First-principles data

According to HSE06, CdAgPdHf (#216) (remark: without LO-TO splitting) has a top zone-centre optical mode of 150 cm-1. At the Stillinger-Weber (force field) level, Zn4HgSTe4 (#160) (remark: without LO-TO splitting) shows a top zone-centre optical mode of 394 cm-1. At the r2SCAN+rVV10 level, Co2SbAsO2 (P21) shows a me* of 1.02 m_0. According to r2SCAN+D4, KCl2 (#139) has a cell volume per atom of 31.5 Å^3/atom. At the LDA (VWN) level, GaNiPdTi (#216) (on the lattice of TiPdNiAl) shows a magnetic moment of 0.00 Bohr magnetons per atom. According to PBEsol, Ti3HfCN3 (#221) has a lowest ω_opt(Γ) (< 0 if imaginary) of 202.2 cm-1, an electron-phonon coupling constant λ of 0.542 and an electron mean free path (EMFP) at 300 K of 5.546 nm. At the vdW-DF3-opt1 level, GeSi3 (#160) (-1.6% biaxial strain in the (0001) plane) shows a cell volume per atom of 20.3 Å^3/atom. According to PET-OMAD-S+D3(BJ) (machine-learned potential), B7P2As3Sb2 (R3m) has a cell volume per atom of 13.8 Å^3/atom. At the r2SCAN level, NaK2RbBr4 (#10) shows an average Br-site bond length (6 nearest neighbors) of 3.280 Å. According to PBEsol, Ti2MoAlN2 (Imm2) has a lowest ω_opt(Γ) (< 0 if imaginary) of 145.3 cm-1. At the HSE06 level, Ca2Rh3Li (R-3m) shows an incompressibility of 87 GPa. According to PET-OMAD-S (machine-learned potential), Hg6STe5 (#21) (remark: without LO-TO splitting) has a top zone-centre optical mode of 227 cm-1. At the mBJ level, GaN shows a calculated band gap of 3.13 eV. Experimentally, GaN (P63mc) has a band gap of 3.5 eV (hexagonal, 0 K). According to r2SCAN, MgMnC2O6 (R-3) (-1.5% biaxial strain in the (10-10) plane, other dimensions held) has a calculated band gap of 3.37 eV. According to r2SCAN, Pd3LaSi (#99) has a ρ0 × λ (∥ c) of 12.13 10⁻¹⁶ Ω m². At the r2SCAN level, CdLi2I4 (#111) (+2.4% biaxial strain in the (001) plane) shows a static dielectric constant κ of 5.6. At the N12 level, HfPd2 (P6/mmm) shows a DOS within ~0.2 eV of EF of 0.785 states/eV per atom and a mean Fermi velocity ⟨vF⟩ of 5.196 10⁵ m/s. According to PBEsol on HSE06 bands + spin-orbit coupling, YKSeTe (#160) has a spherically averaged electron mobility μn (300 K) of 32.20 cm²/Vs, an ab-plane electron mobility μe at T = 300 K of 36.07 cm²/Vs, a c-axis electron mobility μn (300 K) of 24.46 cm²/Vs, a one-third of the trace of the hole mobility tensor at 300 K of 40.12 cm²/Vs, a hole mobility within the (001) plane at 300 K of 55.20 cm²/Vs and a μh along c at 300 K of 9.967 cm²/Vs. According to r2SCAN, WAgGa (P4/nmm) has a resistivity ρ at 300 K of 33.8 micro-ohm cm. According to SevenNet-0 (machine-learned potential), GaAgHf (#187) has a lowest ω_opt(Γ) (< 0 if imaginary) of 71.48 cm-1. At the SevenNet-0 (machine-learned potential) level, Zn2HgCdSe4 (#160) shows an incompressibility of 48 GPa. According to r2SCAN+rVV10, NbBiSr2O6 (#12) has a me* of 0.50 m_0. According to MACE-MPA-0 (machine-learned potential), Pt3Nb (#221) (remark: without LO-TO splitting) has a top zone-centre optical mode of 146 cm-1. According to r2SCAN, Sr3SSe2 (#164) (+1% uniaxial strain along [1-100]) has a cell volume per atom of 29.9 Å^3/atom.